Compound & Space group & System & Theory & Remark & Highest zone-center phonon [cm⁻¹] \\
\hline
Mn$_{2}$RhIn & F$\bar{4}$3m, No. 216 & in the Mn$_{2}$CoIn lattice & hybrid DFT (HSE06) & without LO-TO splitting & 214 \\
Tl2ZrBr5I & I4mm & - & PET-MAD-S 1.6 (machine-learned potential) & without LO-TO splitting & 226 \\
TlNbO3 & R3m & - & MACE-MPA-0 (machine-learned potential) & without LO-TO splitting & 572 \\
Sr$_{3}$CaF$_{8}$ & I4/mmm, No. 139 & - & hybrid DFT (HSE06) & without LO-TO splitting & 362 \\